According to r2SCAN+D3(BJ)-ATM, trigonal VSiC2 (P3m1, #156) (+1% uniaxial strain along [11-20], other dimensions held) has a density of states within about 0.4 eV of the Fermi energy of 0.363 states/eV per atom.

According to PBEsol, monoclinic Au8Ba2Bi3P (Pm, #6) has a density of states within about 0.4 eV of the Fermi energy of 0.311 states/eV per atom.

At the vdW-DF3-opt2 level, Ti4CoNi3 (P-1) (P-1 order with 50% unlike pairs) shows a density of states within about 0.4 eV of the Fermi energy of 0.847 states/eV per atom.

According to PBEsol, Sc3Sb2Te (P63/mmc) has a density of states within about 0.4 eV of the Fermi energy of 0.406 states/eV per atom.